DFT results

FeMnF6 (space group P21/c) by r2SCAN+U → computed band gap Eg 1.95 eV